Calculated properties

Within HSE03, the (1 1 0) face of VTi3ZrN5 (space group No. 107) (6.5-Å-thick slab) is found to have a maximum site-projected spin moment of 1.621 Bohr magnetons.